Calculated properties

CuTe4TlU (P21/m) / r2SCAN+rVV10 / states at the Fermi level per eV per atom of its element (Te 5p): 0.18
VCo2Rh (P4/mmm) / r2SCAN meta-GGA / field gradient Vzz (V): 0.65 ×10²¹ V/m² / field gradient's asymmetry (V): 0.00 / quadrupole coupling size (V): 0.821 MHz / highest NQR line (V): 0.176 MHz / field gradient Vzz (Co): 4.00 ×10²¹ V/m² / field gradient's asymmetry (Co): 0.02